Simulation summary

With PET-OMat-S (machine-learned potential), we obtain for LiCuGa2Se4 [I-42m, tetragonal] a lowest optical phonon at the zone centre (negative if imaginary) of 66.70 cm⁻¹.